When the (110) surface of AgInHfS3 [Cmcm] (3.5 Å film) is calculated with MS0 (remark: doubtful: it includes the strain energy of another functional's geometry), the surface energy is 0.77 J/m2.